ordered Zr0.75Hf0.25Sb0.5As0.5 [P-6m2] by r2SCAN → V/N 22.2 Å^3/atom